DFT results

Compound, Space group, Case, Functional, Remark, Result
α-cristobalite SiO2 (101) with silanol number αOH = 4.9 nm⁻² (single silanols), -, "adsorbed product of the step Hf-O-H* + InMe3 → Hf-O-InMe2* + CH4 (earlier: HfCl4 binds at O-H and loses Cl as HCl, then H2O replaces the grafted group's Cl with OH, releasing HCl (three times)), coverage 0.61 per nm²", r2SCAN on r2SCAN+rVV10 geometries, the product may have lower forms, adsorbate-induced vacuum level shift relative to the adsorbate-free surface -0.68 eV
amorphous Ga2O3, -, "O atom (bonded to 3 Ga; 3.01 Å from the defect) (the lower in coupling of 2 such) at an O vacancy holding two H (charge 0; as two H on metals; the missing O was bonded to 3 Ga; nearest metals Ga at 1.8 Å, Ga at 1.8 Å, Ga at 2.5 Å, Ga at 3.1 Å and Ga at 3.5 Å)", HSE06 on r2SCAN geometries, such values missed their lab check; a learned potential made the glass, C_Q(¹⁷O) 5.76 MHz
zinc-blende gallium arsenide, -, "interstitial O atom, charge -2, no free-carrier scattering, 1e20 defects/cm³, 300 K, relaxation-time approximation", r2SCAN + T-matrix and Boltzmann transport, this method missed its lab check on dopants that give free carriers; the defect's scattering is probably a little low, ν at 50% cumulative κL 1.3 THz; phonon mean free path (MFP) at which cumulative κ reaches 50% of the total 280 nm
amorphous indium gallium zinc oxide with an atomic ratio of In:Ga:Zn = 2:3:1, -, "In atom (bonded to 6 O at 2.09 to 2.25 Å), defect-free, quenched sample 2", HSE06 on r2SCAN geometries, "such values missed their lab check, which had only other elements; a learned potential made the glass", ¹¹⁵In quadrupolar coupling constant C_Q 213 MHz
Au adatom on freestanding monolayer 1T-SnSe2, -, -, r2SCAN+rVV10 + SOC, depends on the cell's size; such values missed their lab check, E(-1/0) - E_VBM 1.17 eV; E_CBM - E(-1/0) -0.09 eV; ε(0/-1) vs. vacuum -5.13 eV
breakdown of Al(CH3)3 already adsorbed on Al/Ir-terminated IrAl(110) into Al(CH3)2* and CH3*, -, -, r2SCAN+rVV10//rev-vdW-DF2, this method puts whole depositions too far uphill; a bond is so stretched that an adsorbate may be little more than its pieces, "reaction energy E_rxn, non-interacting separate adsorbates -0.34 eV"
wurtzite aluminum nitride, P63mc, "C at the N position, charge +1, spin 1, about C1 symmetry, nucleus: Al with 3 N at 1.84 to 1.87 Å and 1 C at 2.04 Å, 2.04 Å from the atom with the most spin", DD-PBE0 on HSE06 geometries, -, e²qQ/h of ²⁷Al 10.3 MHz; Voronoi spin population of the atom 0.052 electrons
gas-phase dissociative electron attachment e⁻ + SiMe3 → SiMe2⁻ + CH3, -, -, PBE0-D3(BJ)//ωB97X-D3(BJ), not checked against measurements, thermochemical threshold at 0 K 2.28 eV
(111) surface of silver carrying 0.9 Cl per nm² on the terrace, -, "etch step *AgCl + *Cl → AgCl2(g) (the Ag is an adatom, and takes Cl from the terrace), 1.15 nm² cell", RPBE//r2SCAN+rVV10, not checked against measurements; the saddle may be that of another motion, "kinetic barrier 0.05 eV; activation energy of the reverse reaction, measured from the adsorbed products 0.02 eV"
hydroxylated m-HfO2(-111) (2.3 terminal OH and 2.3 μ-OH per nm²), -, "band of the symmetric C-H stretch of CH3 bonded to C (one mode per cell) at the reacting site after the step OH* + EtSH → SEt* + H2O, 1.3 nm² cell", DFT (PBEsol), such values missed their lab check in r2SCAN+rVV10; the product may have lower forms, harmonic vibrational wavenumber ν̃ 2936 1/cm
"a 5-atom Cu cluster on Mo(110), with half a layer of O in threefold hollows (2×1)", -, "lowest form found, unreacted with the surface", r2SCAN+rVV10, "this method missed its lab check; a larger cell may hold a lower, longer shape; rests on an intact structure that is metastable against reacting with the surface", splitting energy into 3-atom + 2-atom adsorbed clusters 0.33 eV
gaseous SeI2, -, name: selenium diiodide, r2SCAN-D4//ωB97X-D3(BJ), not checked against measurements, vertical IE 8.25 eV; adiabatic ionisation potential (AIP) 8.27 eV; electron affinity (adiabatic) 2.69 eV
reaction Ru(dmbd)(CO)3(g) + 4 chd(g) → Ru(s) + 2/3 dmbd(g) + 14/3 C6H6(g) + 1/3 CH3CCH(g) + 3 H2O(g), -, "chd: 1,3-cyclohexadiene, dmbd: 2,3-dimethylbutadiene", ωB97M-V with measured sublimation enthalpies, this method missed its lab check, 298 K reaction enthalpy -2.71 eV
bare (100) face of TiC, -, "reaction MoO2Cl2 → MoO2Cl* + Cl*, 1.21 nm² cell", rev-vdW-DF2//r2SCAN+rVV10, not checked against measurements, E(adsorbed products) − E(separated reactants) -2.31 eV
hydrogen interstitial defect in amorphous In-Ga-Zn oxide of metal composition In:Ga:Zn = 1:4:1, -, 174-atom sample no. 6, HSE06 (relaxed in HSE06), a learned potential made the glass; not checked against measurements; the RPA puts such levels lower in energy, "(+1/-1) CTL below the CBM (minimum-energy site for each charge, hydridic H only at -1) -0.34 eV; energy of the conduction band minimum relative to the (+1/-1) transition level, between each charge state's most favourable site -0.06 eV"
ZnTe (zinc telluride), F-43m, "interstitial-type Frank partial dislocation, Burgers vector 1/3⟨111⟩, line along ⟨110⟩, fault plane (111), lowest core structure found, dipole array with cores 22 Å apart", dielectric-dependent r2SCAN hybrid on r2SCAN geometries, not checked against measurements, "total energy per unit length of dislocation line, E_core + Eel + ESF, Te/Zn core average 0.799 eV/Å"
the gas-phase dissociation Ta(OMe)2 → Ta(OMe) + OCH3, -, -, ωB97M-V//ωB97X-D3(BJ), not checked against measurements; a ground state's spin is unsure, bond dissociation energy at 0 K 5.42 eV
the gas-phase dissociative ionization e⁻ + Ni(CO)2(N2) → Ni(CO)(N2)⁺ + CO + 2 e⁻, -, -, B2GP-PLYP-D3(BJ)//ωB97X-D3(BJ), not checked against measurements; the double hybrid and the other functionals disagree, thermochemical threshold at 0 K 10.44 eV
gaseous Mg(NH2), -, name: amidomagnesium, ωB97M-V//ωB97X-D3(BJ), -, magnesium 3s content of the orbital vacated by vertical electron removal 77 %; nitrogen 2p content of the orbital vacated by vertical electron removal 7 %; nitrogen 2s content of the orbital vacated by vertical electron removal 4 %; share of the vertical-ionization hole orbital not accounted for by the isolated atoms' occupied shells 11 %; rms radius of the orbital vacated by ionization without geometry relaxation 1.9 Å
Si0.5Ge0.5(100)-(2×1):H (1 H per dimer atom), -, "reaction Si-H* + Si2H6 → Si-SiH2(SiH3)* + H2, 1.22 nm² cell, gas at 10 Pa", transition-state theory on rev-vdW-DF2//r2SCAN+rVV10, this method missed its lab check on sticking probabilities; one random arrangement of the alloy; other bonds change too; with estimated vibrations, log10(k/s⁻¹) from the adsorbed state at 250 °C -6.4
amorphous ternary oxide containing indium and gallium in a mole ratio of 1 to 1, -, "In atom (bonded to 6 O at 2.07 to 2.65 Å), defect-free, quenched sample 1", r2SCAN with semicore states, "such values missed their lab check, which had only other elements; a learned potential made the glass", ¹¹⁵In quadrupolar coupling constant C_Q 247 MHz
AlSb (aluminum antimonide), F-43m, "APB on (112), mean of two inequivalent boundaries", DFT (r2SCAN), -, expansion normal to the fault plane 0.057 Å
monoclinic (P21/c) HfO2 with Ti on 9.38% of the cation sites, -, "stress-free, one quasi-random Hf29Ti3O64 cell", r2SCAN+rVV10, not checked against measurements, "pseudocubic lattice parameter, shortest axis 5.064 Å; intermediate pseudo-cubic cell parameter 5.156 Å; long-axis lattice parameter of the pseudocubic cell 5.249 Å"
amorphous indium gallium zinc oxide with an atomic ratio of In:Ga:Zn = 3:1:1, -, "O atom (bonded to 2 In and 1 Ga; 3.63 Å from the defect) at an O vacancy (charge +2; the missing O was bonded to 2 In and 1 Ga; nearest metals Ga at 1.9 Å, In at 2.2 Å, In at 2.2 Å, In at 3.4 Å and In at 3.8 Å)", LAK on r2SCAN geometries, such values missed their lab check; a learned potential made the glass; includes a lasting rearrangement of the glass, C_Q(¹⁷O) 4.56 MHz